{"formula": "lead antimonate", "sg": "Imma, orthorhombic", "xc": "PBEsol", "frequency of the lowest Γ-point optical mode (negative values denote imaginary frequencies) [cm^-1]": -35.34, "average high-frequency dielectric constant": 5.740, "n∞ (orientational average)": 2.396}
{"formula": "alpha-tin monosulfide", "case": "-3% biaxial strain in the (001) plane", "xc": "r2SCAN", "total energy per atom referenced to zero strain [meV per atom]": 5.999, "half-trace of the in-plane stress tensor (compression negative) [GPa]": -1.303}
{"formula": "Na4GaI2Cl3", "sg": "Cm, monoclinic", "xc": "r2SCAN", "volume [Å3/atom]": 27.6}
{"formula": "In3BP3As", "sg": "Amm2, orthorhombic", "xc": "optB86b-vdW", "volume [Å3/atom]": 22.7}
{"formula": "La2FeAlO6", "sg": "I4/m", "case": "+1.5% biaxial strain in the (001) plane", "xc": "r2SCAN", "remark": "not the ground state", "volume [Å3/atom]": 11.7}
{"formula": "Nb-W-Pt compound NbW2Pt3", "sg": "P4/mmm, tetragonal", "xc": "PBEsol", "density of states within about 0.2 eV of the Fermi energy [states/eV per atom]": 0.722, "Voigt–Reuss–Hill shear modulus [GPa]": 149.9, "E_VRH [GPa]": 385.4, "c11 [GPa]": 591.0, "c12 [GPa]": 74.28, "c13 [GPa]": 223.7}
{"formula": "L12 tantalum trialuminide", "xc": "r2SCAN", "mass per unit volume [g/cc]": 6.946, "mean distance to the closest neighbouring atom [angstrom]": 2.808, "unit cell dimension a [angstrom]": 3.971, "avg. NN distance at the Ta site (12 neighbors) [angstrom]": 2.808, "experimental value": "TaAl3 (I4/mmm): density = 7.02 g/cm³ (298 K)"}
{"formula": "barium lutetium telluride (BaLuTe2)", "sg": "P4/mmm, tetragonal", "case": "on the lattice of BaLaTe2", "xc": "PBEsol", "in-plane ρλ product [10⁻¹⁶ Ω m²]": 20.20, "ρλ along the c-axis [10⁻¹⁶ Ω m²]": 22.40}